DFT results

* one Na atom on free-standing pristine graphene sheet under 6% biaxial tension, where it lands: r2SCAN+rVV10 Bader charge of Na 0.92 e, shortest sodium–carbon distance 2.65 angstrom
* Te-substituted Hf0.5Zr0.5O2 (monoclinic, P21/c) with a Te cation fraction of 6.25%, stress-free, one quasi-random Hf15Zr15Te2O64 cell: r2SCAN+rVV10 (remark: not checked against measurements) calculated bandgap (counting any defect levels) 3.51 eV
* clean TiN(100), (2,4-dimethylpentadienyl)(ethylcyclopentadienyl)ruthenium adsorbed on a full inhibitor layer of acetic acid (bound by AcOH → C2H3O2* + ½ H2; 5.6 per nm²), less one molecule per cell,, 1.78 nm² cell: transition-state theory on r2SCAN+rVV10 (remark: not checked against measurements; with estimated vibrations) Arrhenius E_a for molecular desorption at 250 °C 1.17 eV, log10 of the pre-exponential for desorption of the adsorbed molecule without reaction, in s⁻¹, at 250 °C 18.9, lg(k_des/s⁻¹), molecular desorption, T = 150 °C 5.0, lg(k_des/s⁻¹), molecular desorption, T = 250 °C 7.6, lg(k_des/s⁻¹), molecular desorption, T = 350 °C 9.4
* interstitial Cl in amorphous In-Ga-Zn oxide (In:Ga:Zn = 3:2:1), at a site where it rests at charge -1 as a chloride ion, with Cl bonded to Ga at 2.44 Å, In at 2.55 Å, In at 2.69 Å, Fermi level at the conduction band minimum, against ½Cl2: HSE (remark: a learned potential made the glass; not checked against measurements; one site in one model) defect formation energy, q = -1 -0.19 eV
* gas-phase reaction Li(nacnac) → Li + nacnac, nacnac: N,N'-dimethyl-2,4-pentanediiminato: a collision-limit estimate on ωB97M(2)//PBE0-D3(BJ) (remark: not checked against measurements) maximum possible log10 k∞ at 200 °C, k∞ in s⁻¹ -25.6, maximum possible log10 k∞ at 300 °C, k∞ in s⁻¹ -18.1, maximum possible log10 k∞ at 400 °C, k∞ in s⁻¹ -12.8
* a-InGaZnO4 model prepared by cooling at 3 K/ps, Ga atom (bonded to 4 O at 1.82 to 1.88 Å), defect-free, quenched sample 4: LAK on r2SCAN geometries (remark: such values missed their lab check; a learned potential made the glass) ⁷¹Ga quadrupole coupling C_Q (eQV_zz/h) -15.1 MHz
* Me2AlCl on H-terminated Si(111) (one H per top-layer Si atom), coverage 0.87 per nm², intact: HSE06-D3//r2SCAN+rVV10 (remark: not checked against measurements; counts from the monomer, though the vapour can be largely dimers) adsorbate binding energy E_b (more negative = stronger binding) -0.61 eV
* hydroxylated monoclinic HfO2(-111), with 2.3 terminal OH and 2.3 bridging OH per nm², reaction (O)2Hf(C5H5)(NMe2)* + H2O → (O)2Hf(C5H5)(OH)* + HNMe2 (co-reactant's ligand exchange; following O-H* + HfCp(NMe2)3 → O-Hf(C5H5)(NMe2)2* + HNMe2 and then O-H* + O-Hf(C5H5)(NMe2)2* → (O)2Hf(C5H5)(NMe2)* + HNMe2; the grafted Hf is bonded to three O of the surface), 1.31 nm² cell: r2SCAN+rVV10 (remark: not checked against measurements) pre-reaction adsorption energy, negative when bound -1.30 eV, E(separated products) − E(separated reactants) -0.58 eV, overall reaction energy at the best site found, separated reactants to separated products -0.72 eV, reaction energy excluding product desorption (separated reactants to adsorbed products) -1.87 eV, desorption energy of the gas-phase product 1.29 eV
* the reaction NH3* + Br* → NH2* + HBr* on Si-terminated tetragonal MoSi2(112): harmonic transition-state theory on RPBE//rev-vdW-DF2 log10 of the reverse rate constant in s⁻¹ at 300 °C, per site at unit coverages 12.4
* adsorbate-free Co(0001) surface, ordered monolayer of the amine C4H11N (R-NH2 → RNH2*, R = butyl), 4.76 molecules per nm², 1 per cell: rev-vdW-DF2 (remark: this kind of calculation missed its lab check) film thickness from the topmost atom of the uncoated substrate to the topmost atom of the monolayer, ignoring hydrogen 6.9 angstrom
* N2 on fluorinated β-Ga2O3(010) (2.9 terminal F and 8.7 bridging F per nm²), coverage 0.73 per nm², intact: r2SCAN+rVV10 (remark: the surface is metastable, as it has a lower form) shortest N-Ga bond length between adsorbate and surface 2.26 angstrom, largest N-N bond length change upon adsorption -0.002 angstrom
* HCHO adsorbed on the clean C54 TiSi2(001) surface, coverage 0.64 per nm², intact: optB88-vdW (remark: the thin slab distorts; the surface is metastable, as it has a lower form) shortest O-Ti bond length between adsorbate and surface 2.21 angstrom